When a surface Al atom (bonded to 9 Al, and to Cl of the adsorbate; 0.1 Å above the adsorbate-free surface's top heavy atom) beside reacted Si2Cl6 (split into Cl5Si2 (on Al) and Cl (on Al)) on bare Al(111) (coverage 0.91 per nm²) is calculated with r2SCAN+rVV10 (remark: other products may be lower), the shortest bond length Al-Al is 2.79 Å, the longest bond length Al-Al is 2.92 Å and the bond length Al-Cl (to the adsorbate) is 2.61 Å.